Simulation summary

CCSD(T)//PBE0-D3(BJ) predicts that the gas-phase reaction In(NEt2) → InH + EtN=CHMe (remark: not checked against measurements; the saddle lies below the separated products) has a ΔH‡ (298 K), one step of 119.8 kJ/mol.

PBE0-D3(BJ)//ωB97X-D3(BJ) gives the vapor-phase ligand metathesis of Rh(CH2CHCH2)3 with Si2H6 giving RhH(CH2CHCH2)2 and CH2CHCH2SiH2SiH3 (remark: not checked against measurements; part of the path wasn't followed, so the barrier may be higher) a H(TS) − H(separated reactants) at 298 K on the singlet (S = 0) surface of 90.3 kJ/mol.

CCSD(T)//PBE0-D3(BJ) gives the gas-phase reaction P(OiPr)3 → PH(OiPr)2 + Me2CO (remark: not checked against measurements) a ΔH‡ (298 K), one step of 259.3 kJ/mol.

PW6B95-D3(BJ)//ωB97X-D3(BJ) predicts that the gas-phase formation of Zr(HCOO)F3 and HF from ZrF4 and HCOOH by protonolysis (remark: the same calculation in ωB97M-V missed its lab check on activation energies; the saddle lies below the separated products) has a H(TS) − H(separated reactants) at 298 K on the singlet (S = 0) surface of -7.7 kJ/mol.